Calculated properties

Al4 Ni1 Pt3 [P4/mmm], neutral platinum vacancy defect (Vac_Pt) (8-fold site), 32-atom cell, from the pure elements
functional: r²SCAN-L
remark: doubtful: it includes the strain energy of another functional's geometry
energy of formation: 1.13 eV